At the r2SCAN+rVV10 with HSE06 band edges level, a Se-for-Sb substitution in Ga2Ca5Sb6 (Pbam, #55) (site 4h at 0.16 0.09 0.5, in the growth that favours it most) (remark: further charges may be stable) shows a defect formation energy with EF halfway between the VBM and CBM of 1.12 eV.